Computed values

DFT (r2SCAN) run on ScPtIn (space group P-62m) finished: width of the spectral range with hyperbolic behavior = 0.00 eV, chroma = 9, lightness in CIE L*a*b* colour space = 80, a* (redness/greenness) = -2, b* = 9, lowest principal plasma energy = 3.05 eV
strained cells' stresses (r²SCAN+rVV10) run on Cd4 Hg1 Se5 (space group R3m, No. 160) finished: longitudinal elastic stiffness given to AMSET = 73 GPa